We ran GGA-PBEsol on BeHg3SeTe3 (space group Amm2) (at 1 GPa) and found that its 589 nm reflectivity is 38.01 %, its index of refraction n for 589 nm light is 3.483, its imaginary part of the refractive index at 589 nm is 1.542, its index of refraction n for 193 nm light is 1.480 and its imaginary part of the refractive index at 193 nm is 2.201. We ran SevenNet-l3i5 (machine-learned potential) on Ni2CoAl5 (space group Imm2) and found that its V/N is 12.9 A^3/atom. When FePb4S2Te3 (space group I4mm) is calculated with GGA-PBEsol, the V/N is 28.1 A^3/atom. When Si5S6 (space group C2/m) is calculated with HSE, the calculated electronic band gap is 0.00 eV.